Simulation summary

Co3Ag3O4 in #166; PBEsol+SOC (remark: not the ground state); DOS near EF (about ±0.2 eV) 1.073 states/eV per atom; largest atomic spin magnetic moment 2.133 μ_B; magnitude of the largest atomic orbital magnetic moment 0.135 μ_B
RhNiZn2 in #123; r²SCAN; DOS near EF (about ±0.2 eV) 0.349 states/eV per atom; ⟨vF⟩ 5.172 10⁵ m/s; polarization-averaged intraband plasma energy 5.317 eV; in-plane Drude plasma frequency 5.372 eV; unscreened plasma frequency along c 5.205 eV; ρ0λ averaged over transport directions 13.07 10⁻¹⁶ Ω m²